Simulation summary

Formula; Symmetry; System; Method; Remark; Result
an isolated pair of neutral Si and Lu atoms; -; lowest electronic state found, classical scattering by the repulsive part of the potential, by centre-of-mass energy; scalar-relativistic Hartree-Fock; not checked against measurements; "momentum-transfer cross section (at 100 eV) 4.00 Å²; momentum-transfer cross section (at 300 eV) 2.40 Å²; momentum-transfer cross section (at 1000 eV) 1.22 Å²; momentum-transfer cross section (at 3000 eV) 0.619 Å²"
reaction WBr5(g) + 9 SiH3Cl(g) → WSi2(s) + 5/2 SiBr2(g) + 9/2 SiCl2(g) + 27/2 H2(g); -; -; rev-vdW-DF2; this method missed its lab check, putting depositions too far uphill; "electronic reaction energy 4.92 eV; reaction free energy with each gas at 1 bar (200 °C) -1.97 eV; reaction free energy with each gas at 1 bar (300 °C) -3.24 eV; reaction free energy with each gas at 1 bar (400 °C) -4.53 eV"
scission of SiF2CH3* into SiFCH3* and F* on the (011) face of PtSi terminated by Si (axes b < a < c); -; -; RPBE//rev-vdW-DF2; not checked against measurements; reaction energy (each species adsorbed separately) -0.11 eV
GaAs; F-43m; As vacancy at the Ga core of the 30° Shockley partial, Burgers vector 1/6⟨112⟩, line along ⟨110⟩, glide plane (111), core structure: glide set, with its core atoms paired along the line, one defect per 16.0 Å of line; DFT (r2SCAN); "this method missed its lab check in Si; includes the potential of a charged line, which depends on the cell"; "binding energy to the dislocation (positive if they attract, charge +1) 1.11 eV; binding energy to the dislocation (positive if they attract, charge -1) 1.12 eV"
tungsten carbide WC; P-6m2; randomly placed Si atoms on W sites, W-site fraction 12%, overall site fraction 5.9/100; DFT-PBEsol; some light atoms bonded to each other; "shortest distance from Si to the nearest Si 2.80 Å; shortest distance from Si to the nearest W 2.56 Å; shortest distance from Si to the nearest C 1.91 Å; shortest distance from W to the nearest W 2.78 Å; shortest distance from W to the nearest C 2.05 Å; shortest distance from C to the nearest C 1.48 Å"
the gas-phase silylation Al(CH3)3 + SiHCl3 → Al(SiCl3)(CH3)2 + CH4; -; -; PBE0-D3(BJ)//ωB97X-D3(BJ); not checked against measurements; activation enthalpy at 298 K (from separated reactants, singlet path) 89.3 kJ/mol
gas-phase dissociative ionization e⁻ + Hf(NH2)(NMe2) → Hf(NMe2)⁺ + NH2 + 2 e⁻; -; -; B2GP-PLYP-D3(BJ)//ωB97X-D3(BJ); not checked against measurements; thermochemical threshold energy at 0 K 10.26 eV
a single Mg adatom on Ni(111); -; -; RPBE; the same calculation in r2SCAN+rVV10 missed its lab check on barriers; hopping diffusion barrier in the easiest direction 0.033 eV